Q: What does rev-vdW-DF2 give for H2S adsorbed on bare Ag(111) (coverage 0.87 per nm², intact)?
A: The min. d(S–Ag), adsorbate S to surface Ag is 2.77 angstrom.